Calculated properties

Within DFT-PBEsol, TiZn2 (Fd-3m) (started as Fd-3m) is found to have a density of states within about 0.4 eV of the Fermi energy of 0.741 states/eV per atom, a spin polarization around the Fermi energy of -13.81 %, a maximum atom-resolved spin moment of 0.770 Bohr magnetons and a total-energy difference E − E_P63/mmc of -17.41 meV atom⁻¹.
Within rVV10, GeBiGa3Te7 (P3m1) (on the lattice of GeBiSb3Te7) is found to have a density of states within about 0.4 eV of the Fermi energy of 0.508 states/eV per atom.
Within DFT-PBEsol, YBiSc₈Ga₂N₁₂ (C2/m, monoclinic) is found to have a density of states within about 0.4 eV of the Fermi energy of 0.142 states/eV per atom.
SrMg₄Ti (P6̄m2, hexagonal) was studied in DFT-PBE, where its density of states within about 0.4 eV of the Fermi energy equals 0.861 states/eV per atom, its spin polarization around the Fermi energy equals -6.52 % and its maximum atom-resolved spin moment equals 1.061 Bohr magnetons.
CoNiSi₄ (C2/m, monoclinic) (-1.6% biaxial strain in the (001) plane) was studied in DFT (LDA), where its density of states within about 0.4 eV of the Fermi energy equals 0.180 states/eV per atom.
TaNbW2 (Pm) was studied in revPBE, where its density of states within about 0.4 eV of the Fermi energy equals 0.711 states/eV per atom.
Within DFT-PBEsol, ZrNbP (Pnma, orthorhombic) is found to have a density of states within about 0.4 eV of the Fermi energy of 0.431 states/eV per atom.
Au3CuSn4 (Pmma) was studied in LDA (VWN), where its density of states within about 0.4 eV of the Fermi energy equals 0.366 states/eV per atom.